[DFT (PBE)] monoclinic HfO2 in P21/c, +1.8% shear strain between [100] and [010]: computed band-gap energy = 4.03 eV; vs expt.: unstrained HfO2 (monoclinic, P21/c): band gap = 6.0 eV (approximate)
[DFT (PBE)] Sn3GeSi2 in P3m1, trigonal, -1% (10-10) biaxial strain: computed band-gap energy = 0.00 eV
[PBE+D3(BJ)] AlB3N4 in Imm2, orthorhombic: computed band-gap energy = 2.27 eV
[DFT (PBEsol)] ordered CoP0.5As0.5 in Pmc21, orthorhombic, -2.4% (001) biaxial strain: density of states N(E) averaged over approximately EF ± 0.2 eV = 0.474 states/eV per atom, average in-plane stress (tensile positive) = -7.772 GPa
[PBE+SOC] WTe2, 2D form, -0.75% equibiaxial in-plane strain: conduction band minimum below the vacuum level = 3.57 eV
[DFT (PBEsol)] YInS2Cl2, 2D form: CBM effective mass = 0.59 m_e
[DFT (r2SCAN)] NbN in P63mc, hexagonal: frequency of the lowest Γ-point optical mode (negative values denote imaginary frequencies) = 104.9 1/cm
[DFT (PBEsol)] ordered Ga0.75Al0.25Sb in Cm, monoclinic, Cm atomic arrangement with 46% mixed pairs: E_form = -0.11 eV per atom